First-principles data

formula & space group & method & result \\
\hline
BaNdGaO4 & P212121 & r²SCAN & elastic stiffness constant C$_{11}$ 217 GPa; elastic stiffness constant C$_{12}$ 47.0 GPa; elastic stiffness constant C$_{13}$ 77.4 GPa; elastic stiffness constant C$_{22}$ 157 GPa; elastic stiffness constant C$_{23}$ 85.7 GPa; elastic stiffness constant C$_{33}$ 219 GPa \\
C$_{5}$H$_{4}$N$_{2}$O$_{5}$Pb & P2$_{1}$/c & r²SCAN+rVV10 & elastic stiffness constant C$_{46}$ 6.0 GPa \\
ZnNiPdO4 & Imma & r²SCAN+U & elastic stiffness constant C$_{44}$ 78.5 GPa; elastic stiffness constant C$_{55}$ 66.1 GPa; elastic stiffness constant C$_{66}$ 45.8 GPa \\
MgZrMn2Ge2 & P4mm & r²SCAN & elastic stiffness constant C$_{11}$ 162 GPa; elastic stiffness constant C$_{12}$ 58.5 GPa; elastic stiffness constant C$_{13}$ 48.8 GPa; elastic stiffness constant C$_{33}$ 197 GPa; elastic stiffness constant C$_{44}$ 55.8 GPa; elastic stiffness constant C$_{66}$ 88.4 GPa \\
Cu$_{15}$Ti$_{2}$V$_{3}$S$_{20}$ & P$\bar{4}$2m & r²SCAN & elastic stiffness constant C$_{11}$ 93.1 GPa; elastic stiffness constant C$_{12}$ 18.4 GPa; elastic stiffness constant C$_{13}$ 17.9 GPa; elastic stiffness constant C$_{33}$ 93.2 GPa; elastic stiffness constant C$_{44}$ 16.5 GPa; elastic stiffness constant C$_{66}$ 16.1 GPa \\
LaMnAl$_{11}$O$_{19}$ & P6$_{3}$mc & r²SCAN+U & elastic stiffness constant C$_{11}$ 400 GPa; elastic stiffness constant C$_{12}$ 167 GPa; elastic stiffness constant C$_{13}$ 107 GPa; elastic stiffness constant C$_{33}$ 320 GPa; elastic stiffness constant C$_{44}$ 102 GPa \\
CaFe$_{2}$Al$_{2}$B & P4/mmm & r²SCAN & elastic stiffness constant C$_{11}$ 234 GPa; elastic stiffness constant C$_{12}$ 14.8 GPa; elastic stiffness constant C$_{13}$ 35.7 GPa; elastic stiffness constant C$_{33}$ 172 GPa; elastic stiffness constant C$_{44}$ 71.8 GPa; elastic stiffness constant C$_{66}$ 50.0 GPa \\
C9H9NO2S & P-1 & r²SCAN+rVV10 & elastic stiffness constant C$_{44}$ 7.2 GPa; elastic stiffness constant C$_{55}$ 8.1 GPa; elastic stiffness constant C$_{66}$ 6.6 GPa; elastic stiffness constant C$_{14}$ 2.6 GPa; elastic stiffness constant C$_{15}$ -2.0 GPa; elastic stiffness constant C$_{16}$ 0.0 GPa \\
Y$_{3}$Ni$_{2}$Ge$_{4}$ & C2/m & r²SCAN & elastic stiffness constant C$_{11}$ 158 GPa; elastic stiffness constant C$_{12}$ 71.7 GPa; elastic stiffness constant C$_{13}$ 57.8 GPa; elastic stiffness constant C$_{22}$ 189 GPa; elastic stiffness constant C$_{23}$ 77.4 GPa; elastic stiffness constant C$_{33}$ 166 GPa \\
CaYMn$_{2}$O$_{6}$ & Pmn2$_{1}$ & r²SCAN+U & elastic stiffness constant C$_{11}$ 277 GPa; elastic stiffness constant C$_{12}$ 147 GPa; elastic stiffness constant C$_{13}$ 152 GPa; elastic stiffness constant C$_{22}$ 273 GPa; elastic stiffness constant C$_{23}$ 126 GPa; elastic stiffness constant C$_{33}$ 289 GPa \\
Cs$_{3}$As & P6$_{3}$cm & r²SCAN+rVV10 & elastic stiffness constant C$_{11}$ 20.1 GPa; elastic stiffness constant C$_{12}$ 7.0 GPa; elastic stiffness constant C$_{13}$ 5.4 GPa; elastic stiffness constant C$_{33}$ 26.0 GPa; elastic stiffness constant C$_{44}$ 3.6 GPa \\
Sc$_{4}$NiPt$_{2}$Zn & R$\bar{3}$m & r²SCAN & elastic stiffness constant C$_{11}$ 189 GPa; elastic stiffness constant C$_{12}$ 98.4 GPa; elastic stiffness constant C$_{13}$ 87.8 GPa; elastic stiffness constant C$_{33}$ 196 GPa; elastic stiffness constant C$_{44}$ 30.7 GPa; elastic stiffness constant C$_{14}$ -13.0 GPa \\